Simulation summary

| formula | system | theory | remark | highest filled level relative to the wurtzite phase's (aligned at the anions) [eV] | lowest empty level relative to the wurtzite phase's (aligned at the anions) [eV] |
|---|---|---|---|---|---|
| cubic rocksalt (B1) ZnO with 41.7% calcium substitution on the cation sublattice | fully relaxed Zn₂₈Ca₂₀O₄₈ supercell, one special quasi-random structure | HSE06 on r2SCAN+rVV10 geometries | not checked against measurements | 0.19 | 0.40 |
| zinc blende GaN with Cr on 4.17% of the cation sites | stress-free, one quasi-random Ga46Cr2N48 cell | HSE06 on r2SCAN+rVV10 geometries | not checked against measurements | 0.12 | -0.18 |
| zinc-blende-type AlN alloyed with Ga and Lu at cation fractions of 12.5% and 12.5%, respectively | fully relaxed Al₃₆Ga₆Lu₆N₄₈ supercell, one special quasi-random structure | HSE06 on r2SCAN+rVV10 geometries | not checked against measurements | -0.10 | -0.49 |
| zinc-blende-type AlN alloyed with Ga and Gd at cation fractions of 8.33% and 8.33%, respectively | fully relaxed Al₄₀Ga₄Gd₄N₄₈ supercell, one special quasi-random structure | HSE06 on r2SCAN+rVV10 geometries | not checked against measurements; 4f levels left out | -0.23 | -0.54 |
| zinc-blende phase of AlN in which magnesium substitution for 6.25% of the cations is compensated by vacancies on 2.08% of the nitrogen sublattice | fully relaxed Al₄₅Mg₃N₄₇ supercell, one special quasi-random structure | HSE06 on r2SCAN+rVV10 geometries | not checked against measurements | 0.05 | -0.37 |
| zb-BeO:Zn with Zn on 50% of cation sites | fully relaxed Be₂₄Zn₂₄O₄₈ supercell, one special quasi-random structure | HSE06 on r2SCAN+rVV10 geometries | not checked against measurements | 0.02 | -0.09 |
| layered hexagonal (held flat) ZnO with Mn on 33.3% of the cation sites | stress-free, one quasi-random Zn32Mn16O48 cell | HSE06 on r2SCAN+rVV10 geometries | not checked against measurements; an electronic state is unsure | 0.39 | 0.10 |
| rock salt GaN with Zn on 12.5% of the cation sites and Sn on 12.5% of the cation sites | stress-free, one quasi-random Ga36Zn6Sn6N48 cell | HSE06 on r2SCAN+rVV10 geometries | not checked against measurements | -0.17 | -0.40 |
| layered hexagonal (held flat) Al0.67Sc0.33N with Zn on 8.33% of the cation sites and Si on 8.33% of the cation sites | stress-free, one quasi-random Al24Sc16Si4Zn4N48 cell | HSE06 on r2SCAN+rVV10 geometries | not checked against measurements | 0.75 | -0.34 |
| rock salt AlN with P on 8.33% of the anion sites | Al₄₈P₄N₄₄ cell at its equilibrium lattice parameters | HSE06 on r2SCAN+rVV10 geometries | not checked against measurements | 1.56 | -0.29 |
| layered hexagonal phase of GaN containing lithium at 16.7% and niobium at 16.7% of the cation sites, constrained to stay flat | fully relaxed Ga₃₂Li₈Nb₈N₄₈ supercell, one special quasi-random structure | HSE06 on r2SCAN+rVV10 geometries | not checked against measurements | 0.13 | -0.43 |
| rock salt AlN with Mg on 8.33% of the cation sites and Ge on 8.33% of the cation sites | stress-free, one quasi-random Al40Mg4Ge4N48 cell | HSE06 on r2SCAN+rVV10 geometries | not checked against measurements | 0.45 | 0.25 |
| zinc blende Al0.75Sc0.25N with Mg on 2.08% of the cation sites and Si on 2.08% of the cation sites | stress-free, one quasi-random Al34Sc12SiMgN48 cell | HSE06 on r2SCAN+rVV10 geometries | not checked against measurements | 0.08 | -0.87 |
| zinc-blende-type AlN alloyed with Mg and Hf at cation fractions of 25% and 25%, respectively | fully relaxed Al₂₄Mg₁₂Hf₁₂N₄₈ supercell, one special quasi-random structure | HSE06 on r2SCAN+rVV10 geometries | not checked against measurements | -0.31 | -0.88 |
| zinc blende AlN with Be on 4.17% of the cation sites and Si on 4.17% of the cation sites | stress-free, one quasi-random Al44Be2Si2N48 cell | HSE06 on r2SCAN+rVV10 geometries | not checked against measurements | 0.18 | -1.38 |